Simulation summary

| formula | symmetry | case | theory | theoretical energy gap [eV] |
|---|---|---|---|---|
| Li2TaNbO6 | R-3 | -3.6% uniaxial strain along [0001] | HSE06@PBE | 4.78 |